First-principles data

trigonal Ti3InS6 (#164), neutral S-site vacancy (site 2 of 3), 30-atom supercell, elemental reference states; vdW-DF-C09 (remark: doubtful: it includes the strain energy of another functional's geometry); E_form 3.0 eV
tetragonal LiCuIn2Se4 (#121), neutral Se-site vacancy, 32-atom supercell, elemental reference states; r²SCAN+rVV10; E_form 2.7 eV
orthorhombic ZnGaNO (#26), neutral Zn-on-Ga antisite defect, 32-atom supercell, elemental reference states; HSE06 hybrid DFT (remark: doubtful: it includes the strain energy of another functional's geometry); E_form 3.2 eV
HfTa2C2 (Immm), neutral Ta vacancy, 35-atom cell, from the pure elements; r²SCAN+SOC (remark: doubtful: it includes the strain energy of another functional's geometry); E_form 4.6 eV
tetragonal TiPd5Sb (#123), neutral Pd-on-Sb antisite defect, 28-atom supercell, elemental reference states; r²SCAN+D3(BJ) (remark: doubtful: it includes the strain energy of another functional's geometry); E_form 0.7 eV
tetragonal InGa2Al2P5 (#119), neutral Cu interstitial, 30-atom supercell, elemental reference states; r²SCAN+SOC (remark: doubtful: it includes the strain energy of another functional's geometry); E_form 2.2 eV
Hg2Zn2Se3Te (P-4m2), neutral Zn-on-Se antisite (next to 4 Zn), 32-atom cell, from the pure elements; r²SCAN+D4; E_form 4.2 eV
NbPt9Zn2 (P4/mmm), neutral Pt vacancy (site 3 of 4), 24-atom cell, from the pure elements; r²SCAN+SOC (remark: doubtful: it includes the strain energy of another functional's geometry); E_form 1.7 eV
tetragonal MnGa4Al (#140), neutral H interstitial, 24-atom supercell, elemental reference states; SevenNet-0 (machine-learned potential); E_form 0.5 eV
monoclinic WTlOBr4 (#12), neutral Br-site vacancy (site 2 of 2), 28-atom supercell, elemental reference states; vdW-DF-cx (remark: doubtful: it includes the strain energy of another functional's geometry); E_form 2.5 eV
orthorhombic Ga4AlAsSb4 (#44), neutral Al-on-Sb antisite defect (site 1 of 4), 30-atom supercell, elemental reference states; GGA-PBEsol; E_form 2.1 eV
trigonal Sc2AuGa3 (#156), neutral Sc interstitial, 36-atom supercell, elemental reference states; r²SCAN+SOC (remark: doubtful: it includes the strain energy of another functional's geometry); E_form 2.3 eV
Ag6InAl (P4/mmm), neutral Ag vacancy (next to 8 Ag and 4 Al), 32-atom cell, from the pure elements; GGA-PBEsol; E_form 0.9 eV
tetragonal CaY2Pd (#123), neutral Pd-site vacancy, 32-atom supercell, elemental reference states; r²SCAN+rVV10; E_form 2.3 eV
monoclinic SrTi2O5 (#5), neutral O-site vacancy (site 5 of 8), 48-atom supercell, elemental reference states; GGA-PBEsol (remark: doubtful: the cell isn't fully relaxed); E_form 5.6 eV
rhombohedral Nb3Mo3AgAl (#146), neutral Nb-on-Ag antisite defect, 32-atom supercell, elemental reference states; HSE06 hybrid DFT (remark: doubtful: it includes the strain energy of another functional's geometry); E_form -1.6 eV